Experimentally, BN (F-43m) has a density of 3.5 g/cm³ (cubic, 298 K) and a cohesive energy of 6.5 eV per atom (cubic, corrected for zero-point energy). r2SCAN+rVV10 gives BN (F-43m) a mass per unit volume of 3.51 g/cm^3, an E_hull (compound itself excluded from the hull) of 23 meV atom⁻¹ and an E_coh of 6.94 eV atom⁻¹.
HSE (33% exact exchange) defect energies in mass action predicts that GaSb:Be ([Be] = 10^20.3 cm⁻³, growth temperature 680 °C, anion share 0.8) has a log₁₀ of the hole density in cm⁻³ of 20.30, a log10 of the solubility limit in cm⁻³ of 20.18 and a solute supersaturation Δμ of 0.0736 eV.
DFT-r2SCAN gives Si₁₇P₁₀S₃ (Pm) a formation energy of -0.18 eV atom⁻¹.
BEEF-vdW, on RPBE's structures gives the (0001) surface of Ti3As2S6 (R-3m) a ΔE_ads of H* (DFT, BEEF-vdW) of 0.33 eV.
DFT-r2SCAN predicts that intermetallic PdBi(111) surface (Cmcm) has an E_surf of 0.46 J m⁻².
r2SCAN+rVV10 gives Na2Sn2S3 (C2/c) a mass per unit volume of 3.55 g/cm^3, an E_hull (compound itself excluded from the hull) of 10 meV atom⁻¹ and an E_coh of 3.52 eV atom⁻¹.
PBEsol gives Si: the Si(001) surface with 1 As, 1 Si and 2 H added, structure a8ff56 a total energy change from the initial state of -0.55 eV.
r2SCAN predicts that As-doped (10^17.4 cm⁻³) CdTe alloyed with 25% ZnTe and grown at 420 °C with an anion share of 0.2 has a log₁₀ of the hole density in cm⁻³ of 17.33 and a solute supersaturation Δμ of -0.453 eV.